{"formula": "I(ads) on CoSi₂(110), Co/Si-terminated", "xc": "r²SCAN+rVV10//rev-vdW-DF2", "remark": "the same calculation in rev-vdW-DF2 missed its lab check", "ΔE_ads (negative for stable adsorption) [eV]": -2.80, "E_form using HI gas and H₂ gas as references [eV]": -1.71}
{"formula": "zincite (ZnO)", "case": "Rh_Zn defect, in its lowest form at each charge", "xc": "DD-r²SCAN", "remark": "not checked against measurements", "V_rel (q = +1, EF = VBM) [Å³]": 8.0, "relaxation volume for q = +1, EF at the CBM [Å³]": 10.5, "gradient of formation energy against tensile biaxial strain, (001) plane, charge +1, p-type limit (EF at VBM) [meV/%]": -183, "slope of defect formation energy vs. tensile strain, uniaxial stress along [100], charge +1, Fermi level at the valence band edge [meV/%]": -50}
{"formula": "rutile TiO2", "sg": "P42/mnm", "case": "F on O's site next to F on O's site, charge +1, spin 1/2, about C1 symmetry, nucleus: O with 3 Ti at 1.86 to 2.02 Å, 2.02 Å from the atom with the most spin", "xc": "r²SCAN on HSE06 geometries", "remark": "this charge is never the stable one; in a test radical the isotropic part was over 25% off the all-electron value", "isotropic ¹⁷O HFCC [MHz]": 3.96, "anisotropic ¹⁷O hyperfine coupling constant b (A∥ = a + 2b) [MHz]": -1.88}
{"formula": "reaction Si2Cl6* → SiCl2SiCl3* + Cl* on Si-terminated C54-TiSi2(111) precovered with 3.3 (Cp) per nm²", "case": "1.82 nm² cell", "xc": "harmonic transition-state theory on rev-vdW-DF2", "remark": "this method missed its lab check on clean surfaces' barriers; the barrier may be too high, as the path starts above the reactants' lowest state; the barrier may be too low, as DFT didn't follow the whole path; may be too fast, as any rise to the separated fragments isn't counted", "log10 k_fwd (s⁻¹) at 200 °C": -1.6, "log10 k_fwd (s⁻¹) at 300 °C": 1.0, "log10 k_fwd (s⁻¹) at 400 °C": 2.8, "base-10 logarithm of the reaction probability per incident gas molecule at 300 °C, if not blocked by the layer": -11.5}
{"formula": "(Y, W) co-doped monoclinic HfO₂ (P21/c) with 6.25% Y and 3.12% W on the cation sites", "case": "stress-free, one quasi-random Hf29Y2WO64 cell", "xc": "r²SCAN", "⟨ε^S⟩, static relative permittivity": 18.4, "lowest principal static dielectric constant at constant strain": 14.9, "intermediate principal clamped static permittivity ε^S": 19.1, "highest principal component of the static clamped-strain permittivity": 21.1}
{"formula": "ZrCp(NMe2)3 adsorbed on W(110), with half a layer of O in threefold hollows (2×1)", "case": "coverage 0.88 per nm², reacted: split into ZrC9H17N2 (on O) and C2H6N (on W), 1 Zr-N and 1 C-H bonds opened and 1 N-H bond formed", "xc": "r²SCAN+rVV10", "remark": "not checked against measurements; other products may be lower", "reactive chemisorption energy, gas-phase reference (negative = exothermic) [eV]": -2.99}
{"formula": "clean rutile GeO₂(110) slab", "case": "ordered monolayer of the phosphonic acid C6H7O3P (R-PO(OH)2 → RPO3H* + H*, R = phenyl, H* on a surface anion)", "xc": "rev-vdW-DF2", "remark": "not checked against measurements; sensitive to the slab's thickness; a small difference, which magnifies errors; at one density or more, not every molecule is bonded to the surface; at one density or more, protons moved, so the layer isn't quite the equation's product; at one density or more, a proton has passed between the heads, so the equation gives their average form", "energy change per molecule added on taking the packing density from 3.74 to 4.20 per nm² (negative if energy is released) [eV]": -1.1}
{"formula": "bare m-HfO₂(001) surface", "case": "surface Hf atom (bonded to 6 O, and to Cl of the adsorbate; 1.2 Å below the adsorbate-free surface's top heavy atom) beside intact adsorbed BCl3, coverage 0.95 per nm²", "xc": "r²SCAN ΔSCF on r²SCAN+rVV10 geometries", "remark": "its lab check passed, but had no case like this; the surface is metastable, as it has a lower form; at best metastable, as a reacted form is lower; a bond of the surface opens; less sure for a transition metal in a compound", "Hf 4f7/2 BE shift from the substrate signal [eV]": 0.29, "Hf 4f7/2 core-level shift excluding final-state screening, relative to the same line of the substrate [eV]": 0.16, "core-hole screening contribution to the Hf 4f7/2 BE shift relative to the substrate signal [eV]": 0.13}
{"formula": "a Ga dangling bond (backed by three N) with added S near the interface of SiO2 on the polar faces of GaN", "case": "0.7 Å into the GaN from interface 1, the Ga face, (0001), of GaN against SiO2", "xc": "TASK", "remark": "one site in one model; one charge is only metastable; a lower structure may be missing; the passivant also bonds to other atoms; the passivant doesn't stay bonded at the defect; the defect moves or rebonds away from this site; includes a wider rearrangement of the stack; its rebonding leaves an atom further out short of a bond; its depth differs with its charge; the same calculation in HSE06 missed its lab check", "(+4/+3) charge transition level above the VBM of GaN [eV]": -2.75}
{"formula": "Si₄O₅N₂ layer on the (001) surface of silicon", "case": "Si dangling bond (backed by two N and one O) with added O (charge -1; 2.7 Å into the amorphous Si4O5N2 from the interface; nearest its centre are O at 0.8 Å, Si at 0.8 Å and N at 2.1 Å) in a stack", "xc": "PBEsol on HSE06 geometries", "remark": "atoms' shifts narrowly missed their lab check; one small model of the interface", "defect-induced Si 2p BE shift in the initial-state approximation (one atom, 3.6 Å from the defect center) [eV]": -0.29, "defect-induced Si 2p BE shift in the initial-state approximation (one atom, 3.7 Å from the defect center) [eV]": -0.09, "defect-induced N 1s BE shift in the initial-state approximation (one atom, 3.8 Å from the defect center) [eV]": -0.35, "defect-induced O 1s BE shift in the initial-state approximation (one atom, 3.9 Å from the defect center) [eV]": -0.28, "defect-induced N 1s BE shift in the initial-state approximation (one atom, 4.2 Å from the defect center) [eV]": -1.30, "defect-induced N 1s BE shift in the initial-state approximation (one atom, 4.4 Å from the defect center) [eV]": -0.20}
{"formula": "cubic AlSb", "case": "vanadium substituting for aluminum", "xc": "HSE06", "distance between V and its nearest neighbor Sb in the -1 charge state [angstrom]": 2.70, "distance of the V atom from the lattice site, charge -1 [angstrom]": 0.13}
{"formula": "Pt₂Si", "sg": "I4/mmm", "case": "freestanding NW (wire axis ∥ [110], D = 0.92 nm), 24 atoms per repeat, as Pt16Si8, 300 K, current along the wire", "xc": "PBEsol + non-self-consistent spin-orbit coupling on rescaled r²SCAN geometries", "remark": "not checked against measurements; gapped, so only thermal carriers conduct and the value is very unsure", "conductance in the ballistic limit [G₀]": 1.08, "specific ballistic conductance Gb/A [×10¹⁵ S/m²]": 0.127, "ballistic conductance per unit area relative to bulk": 0.247, "conductivity relative to bulk at the same constant relaxation time": 0.0652}